DFT results

Compound  Symmetry  System  Functional  Cr solution enthalpy [eV]  Cr solution enthalpy at saturation [eV]  Change in crystal volume on incorporating a single chromium impurity [Å³]
Zr4N  Cmce  dilute Cr solute  r²SCAN  1.30  1.30  -5.5
YZr2N3  I4/mmm  dilute Cr solute  PBEsol  0.55  0.97  -10.6
TaNb3C4  Cmmm  dilute Cr solute  r²SCAN  0.32  0.32  -3.0